Simulation summary

Formula & Symmetry & Theory & Density of states at the Fermi energy [per eV per atom] \\
\hline
AlCoSc & No. 189 & DFT-r2SCAN & 0.55 \\
SnAgSc$_{2}$ & No. 123 & DFT-r2SCAN & 0.67 \\
Ni$_{3}$ScGe$_{2}$ & No. 194 & DFT-r2SCAN & 0.56 \\
Mg3Rh5B2 & P4/mbm & DFT-r2SCAN & 0.29 \\
PdFeNi$_{2}$O$_{6}$ & No. 146 & r²SCAN+U & 0.21 \\
Zr2V2SnSi & P4mm & DFT-r2SCAN & 0.45 \\
PuAgO$_{4}$ & No. 12 & r²SCAN+U & 0.16 \\
SnAg$_{3}$Sr & No. 8 & DFT-r2SCAN & 0.36 \\
Ta$_{2}$P$_{5}$ & No. 62 & DFT-r2SCAN & 0.43 \\
Sn$_{3}$PtBa$_{3}$ & No. 12 & DFT-r2SCAN & 0.51 \\
Ni$_{3}$CoNb$_{2}$ & No. 194 & DFT-r2SCAN & 1.29 \\
Bi$_{2}$AlGa & No. 160 & r²SCAN+rVV10 & 0.007 \\